{"formula": "clean anatase TiO2(101)", "case": "surface Ti atom (bonded to 5 O, and to Cl of the adsorbate; 0.8 Å below the adsorbate-free surface's top heavy atom; one of 2 alike) beside intact adsorbed SiHCl3, coverage 0.86 per nm²", "xc": "HSE06 ΔSCF on r²SCAN+rVV10 geometries", "remark": "its lab check passed, but had no case like this; its calibration, in a metal, may not carry over; at best metastable, as a reacted form is lower; less sure for a transition metal in a compound", "Ti 2p3/2 BE (vs. E_vac of the adsorbate-free surface, one-point calibration to experiment) [eV]": 463.53}
{"formula": "bare TiN(100)", "case": "surface Ti atom (bonded to 5 N, and to C of the adsorbate; 0.1 Å below the adsorbate-free surface's top heavy atom) beside the adsorbed product of the step CCTBA → CO* + C11H10Co2O5* (CCTBA dissociates at its Co-C bond), coverage 0.86 per nm²", "xc": "PBEsol ΔSCF on r²SCAN+rVV10 geometries", "remark": "its lab check passed, but had no case like this; its calibration, in a metal, may not carry over; the product may have lower forms", "BE(Ti 2p3/2) relative to the Fermi edge with single-line experimental calibration [eV]": 454.65}
{"formula": "clean C54-TiSi2(001)", "case": "surface Ti atom (bonded to 8 Si, and to F of the adsorbate; level with the adsorbate-free surface's top heavy atom) beside intact adsorbed octafluorocyclobutane, coverage 0.64 per nm²", "xc": "RPBE ΔSCF on r²SCAN+rVV10 geometries", "remark": "its lab check passed, but had no case like this; the thin slab distorts; the surface is metastable, as it has a lower form; its calibration, in a metal, may not carry over; at best metastable, as a reacted form is lower", "BE(Ti 2p3/2) relative to the Fermi edge with single-line experimental calibration [eV]": 453.84}